crystal & symmetry & case & theory & remark & result \\
\hline
cubic Ag₂AlBr₆Na & Fm-3m, No. 225 & - & HSE & - & mean atomic volume 29.0 A^3/atom \\
hexagonal CsLuTe₂ & P6₃/mmc, No. 194 & - & DFT-LDA & - & E_f -1.34 eV atom⁻¹ \\
orthorhombic AlBa₂Zn & Imm2, No. 44 & -0.75% biaxial strain in the (100) plane & HSE & - & calculated energy gap 0.00 eV \\
orthorhombic NiSi₂Zr & Cmcm, No. 63 & - & MS-B86bl & - & E_f -0.73 eV atom⁻¹ \\
Ni2PbGa2 & P63/mmc & on the lattice of Pt2PbGa2 & HSE & - & DOS within ~0.2 eV of E_F 0.382 states/eV per atom \\
La2Pd3PtAgGa3 & Cm & -3% biaxial strain in the (001) plane & r²SCAN & doubtful: it relaxed to a cell whose proportions differ from the given one's by over 8% & mean atomic volume 19.7 A^3/atom \\
rhombohedral CdTe₈Zn₇ & R3m, No. 160 & - & Stillinger-Weber (force field) & without LO-TO splitting & highest-frequency Γ mode without LO–TO splitting 277 cm-1 \\
tetragonal Ba₂BrIO₄Y₂ & P4mm, No. 99 & - & SevenNet-0 (machine-learned potential) & - & E_f -2.80 eV atom⁻¹ \\